{"compound": "(21-30)-plane grain boundary in elemental Ru", "method": "LDA (Quantum ESPRESSO, on a learned potential's structure)", "γ_GB [J/m²]": 2.101}
{"compound": "Mo Σ13(134) CSL boundary", "method": "r2SCAN (our DFT code, on a learned potential's structure, coarse mesh)", "γ_GB [J/m²]": 1.988}
{"compound": "Cu Σ5(100) twist GB", "method": "r2SCAN (VASP, on a learned potential's structure, cutoff ev: 450, mesh ang: 32)", "γ_GB [J/m²]": 0.871}